Calculated properties

We ran r2SCAN+rVV10 on Bi2 Eu1 Mg5 Sb2 (P-3m1) and found that its NN Mg–Sb separation is 2.85 angstrom, its NN Mg–Bi separation is 2.89 angstrom and its NN Eu–Sb separation is 3.31 angstrom.

When Ga1 Na3 Se3 (P2_1/c) is calculated with r2SCAN+rVV10, the principal component of the electric field gradient at the gallium site is 4.65 ×10²¹ V/m², the asymmetry parameter η of the Ga EFG tensor is 0.73, the absolute value of eQV_zz/h at the gallium nucleus is 19.2 MHz and the maximum gallium nuclear quadrupole resonance (NQR) frequency is 10.4 MHz.

We ran r²SCAN on N1 Pt1 Ta3 (Cmcm) and found that its modulus of rigidity (G) is 62.3 GPa, its modulus of elasticity in tension is 174 GPa, its Poisson's ratio σ is 0.40, its ρ is 17 g cm⁻³, its K is 277 GPa and its universal elastic anisotropy (A_U) is 5.3.

We ran r²SCAN on CaSc4Ag5 (P4/mmm) and found that its imaginary part of the interband dielectric function at 3 eV is 7.3 and its imaginary part of the interband dielectric function at 5 eV is 5.2.